Formula	Symmetry	System	Theory	Result
triclinic Sr16Bi8AuSc7O48	P-1	-	r2SCANh	theoretical bandgap energy 1.42 eV
monoclinic CaPb2S3 (calcium lead sulfide)	C2/m	(10-1) surface	r2SCAN+rVV10	IP 4.58 eV